When Br_S (site 3 of 6) in Sn2S3Te [P3m1] (1/18 substitution) is calculated with mBEEF (remark: doubtful: it includes the strain energy of another functional's geometry), the energy of substitution is 0.03 eV.
When Ti4NiAgAl6 [Imm2] is calculated with r2SCAN meta-GGA, the density of states within about 0.4 eV of the Fermi energy is 0.641 states/eV per atom.